Compound  Symmetry  System  Functional  Remark  Result
gas-phase dissociation CoCp(C2H4)2⁻ → Co(C2H4)2 + Cp⁻  -  -  ωB97M-V//ωB97X-D3(BJ)  not checked against measurements; the double hybrid and the other functionals disagree; spin-contaminated  ΔE_diss(0 K) 1.39 eV
methylated amorphous SiO2 (a model of SiOCH), with 2.8 Si-CH3 and 1.4 OH per nm², carrying the product of O-H* + Ru(PhEt)(Et-chd) → O-Ru(PhEt)(Et-chd·H)*  -  reaction Ru(PhEt)(Et-chd·H)* + H2 → RuH(PhEt)(Et-chd·H)* + H* (with that H on an atom that held the fragment), 1.45 nm² surface unit cell  r²SCAN+rVV10  a product has no bond to the surface, and might desorb; one patch of a glass that a learned potential made; other bonds change too; the slab may have a lower form  H–O bond length of the newly formed bond in the product 0.98 angstrom; Ru–H bond length of the newly formed bond in the product 1.59 angstrom
bare (111) face of iridium  -  (dimethylamino)trimethylsilane adsorbed, lateral cell area 1.02 nm², under 10 Pa of gas  transition-state theory on r²SCAN+rVV10  -  log10 of the fractional coverage of physisorbed or chemisorbed intact molecules in equilibrium with the gas at 250 °C, not counting reactions -1.5
amorphous phase of In-Ga-Zn-O with 2:2:1 cation stoichiometry  -  Ga atom (bonded to 5 O; 2.84 Å from the defect) at interstitial H (charge +1; as a hydroxyl; nearest metals Ga at 2.4 Å, In at 2.5 Å, Ga at 2.7 Å, Ga at 2.8 Å and In at 3.2 Å)  LAK on r²SCAN geometries  such values missed their lab check; a learned potential made the glass  NQCC C_Q for Ga-71 -12.5 MHz
gas-phase ion-pair formation e⁻ + AlH2(OEt) → AlH(OEt)⁺ + H⁻ + e⁻  -  -  ωB97M-V//ωB97X-D3(BJ)  not checked against measurements  thermodynamic threshold (T = 0 K) 9.51 eV
the reaction CHCHCHCC* → CHCHCH* + C2* on Si-terminated hexagonal MoSi2(10-11)  -  -  harmonic transition-state theory on rev-vdW-DF2  this method missed its lab check on barriers  log10 of the rate constant of the forward reaction in s⁻¹ at 200 °C -9.7; log10 of the rate constant of the forward reaction in s⁻¹ at 300 °C -5.7; log10 of the rate constant of the forward reaction in s⁻¹ at 400 °C -2.9; log10 of the reverse reaction rate per site in s⁻¹ at unit coverages and 300 °C -1.8
gaseous SiFBr2  -  name: dibromofluorosilyl radical  ωB97M-V//ωB97X-D3(BJ)  -  Br 4p AO contribution to the excess-electron MO (optimized anion) 36 %; Si 3s AO contribution to the excess-electron MO (optimized anion) 31 %; Si 3p AO contribution to the excess-electron MO (optimized anion) 26 %; F 2p AO contribution to the excess-electron MO (optimized anion) 5 %; RMS orbital radius of the additional electron in the relaxed negative ion 2.1 angstrom
bare (110) face of tungsten  -  reaction C4H12NSi* + H2O → C4H13NOSi + H* at a full inhibitor layer of bis(dimethylamino)dimethylsilane (bound by SiMe2(NMe2)2 → SiC4H12N* + C2H6N*; 1.3 per nm²), 1.48 nm² surface unit cell  RPBE//r²SCAN+rVV10  r2SCAN+rVV10 missed its lab check on layers' densities and losses  activation energy from the adsorbed state 0.31 eV; transition-state level, with the zero of energy at the separated reactants 0.81 eV; largest local barrier along the path, from an on-path minimum 0.48 eV; energy of the adsorbed products relative to the separated reactants -0.17 eV; energy of the separated products relative to the separated reactants -1.00 eV; desorption energy of the gaseous by-product -0.83 eV
surface reaction Si3H8_ads → SiH3SiH2_ads + SiH3_ads on NiSi2(111), Si termination  -  -  rev-vdW-DF2  this method missed its lab check  transition-state energy relative to the adsorbed reactant 0.84 eV; saddle-point energy with respect to the gaseous reactant 0.30 eV
cubic elemental tantalum  Im-3m, No. 229  Si solute  RPBE on r²SCAN geometries  the same calculation in r2SCAN missed its lab check on differences between solutes  equilibrium activation energy for diffusion by the vacancy mechanism, relative to its most stable site 3.26 eV
hydroxylated monoclinic HfO2(-111), with 2.3 terminal OH and 2.3 bridging OH per nm²  -  Hf atom (in C2H7HfO3; bonded to 3 O, and to 2 O of the surface) of the adsorbed product of the step O-Hf(OMe)3* + H2O → O-Hf(OH)(OMe)2* + MeOH (earlier: Hf(OMe)4 monomer binds at O-H and loses OMe as MeOH), coverage 0.76 per nm²  r²SCAN ΔSCF on r²SCAN+rVV10 geometries  its lab check passed, but had no case like this; the product may have lower forms; less sure for a transition metal in a compound  Hf 4f7/2 binding energy shift relative to the substrate peak 0.15 eV; Hf 4f7/2 initial-state shift vs. the substrate line -0.31 eV; final-state relaxation term in BE(Hf 4f7/2) − BE(substrate Hf 4f7/2) 0.46 eV
a single Ni adatom on two layers of pseudomorphic Ni on Co(0001)  -  -  transition-state theory on r²SCAN+rVV10 with RPBE's prefactor  not checked against measurements; the added element's arrangement is assumed; only a scale, as the barrier is under 3 kT  site-to-site jump frequency per path along the easiest direction at 250 °C 2.2e+11 s⁻¹; site-to-site jump frequency per path along the easiest direction at 400 °C 3.7e+11 s⁻¹
amorphous phase of In-Ga-Zn-O with 1:3:6 cation stoichiometry  -  O atom (of a hydroxyl; neighbours Zn at 2.02 Å (which has 4 O), In at 2.20 Å (6 O), In at 2.26 Å (6 O); H at 1.002 Å; 1.0 Å from the defect) at interstitial H (charge -1; as a hydroxyl; nearest metals Zn at 2.4 Å, Zn at 2.7 Å, In at 2.7 Å, In at 2.7 Å and In at 2.8 Å)  LAK on r²SCAN geometries  such values missed their lab check; a learned potential made the glass; metals trap two of the electrons, and in HSE06 such forms are almost never as stable as charge +1; includes a lasting rearrangement of the glass; the sign means little, as η is near 1  C_Q (e²qQ/h) of ¹⁷O -4.51 MHz; electric-field-gradient (EFG) asymmetry η 0.77
bare Mo(110) versus amorphous Si3N4 with 4.3 NH2 and 4.3 NH per nm²  -  initial uptake of dicarbonyl(methylcyclopentadienyl)(nitrosyl)molybdenum after the inhibitor acetic acid (100 Pa; a layer with a one-molecule gap in each cell wherever it stays), precursor at 10 Pa  transition-state theory on rev-vdW-DF2//r²SCAN+rVV10 (no better than guessing on published processes)  this method missed its lab check on sticking probabilities; first steps on ideal surfaces, not a film's selectivity; one patch of a glass that a learned potential made; the slab has a lower form; this approach missed its lab check on selectivity  log10 of the uptake rate ratio of Mo(110) to Si3N4 at 150 °C 16.9
reaction Ir(EtCp)* → Ir(cyclo[C(CHCH3)CHCHCHCH])* + H* on Al/Ir-terminated IrAl(110)  -  -  harmonic transition-state theory on RPBE//rev-vdW-DF2  -  log10 of the rate constant of the forward reaction in s⁻¹ at 200 °C 5.6; log10 of the rate constant of the forward reaction in s⁻¹ at 300 °C 6.8; log10 of the rate constant of the forward reaction in s⁻¹ at 400 °C 7.7; log10 of the reverse reaction rate per site in s⁻¹ at unit coverages and 300 °C 9.8
bare Ru(0001) versus amorphous Si3N4 with 4.3 NH2 and 4.3 NH per nm²  -  initial uptake of tricarbonyl(2,3-dimethylbutadiene)ruthenium after the inhibitor butanal (100 Pa; a full layer wherever it stays), precursor at 10 Pa  transition-state theory on optB88-vdW//r²SCAN+rVV10 (no better than guessing on published processes)  r2SCAN+rVV10 missed its lab check on sticking probabilities; first steps on ideal surfaces, not a film's selectivity; one patch of a glass that a learned potential made; the limits are for a further step that takes 1 s or no time; the slab has a lower form; this approach missed its lab check on selectivity; uptake on Ru(0001) may be too high  lower bound on log10 of the ratio of uptake rates, Ru(0001) to Si3N4, at 350 °C -1.8; upper end of the range of log10(rate on Ru(0001) / rate on Si3N4) for uptake at 350 °C -0.5